DFT results

PBEsol gives CuTiZr2 (P4/mmm, #123) an E_form of -0.08 eV/atom.
PBEsol gives YPd7Si2 (I4/mmm) an E_form of -0.78 eV/atom.